DFT results

Crystal & Symmetry & Functional & Remark & Result \\
\hline
monoclinic ordered In$_{0.5}$Ga$_{0.5}$N & No. 8 & PET-OMAD-S (machine-learned potential) & - & average volume per atom 13.3 Å^3/atom \\
orthorhombic IrCo$_{2}$Ni & No. 25 & revPBE & doubtful: it includes the strain energy of another functional's geometry & formation energy from the elements 0.01 eV per atom \\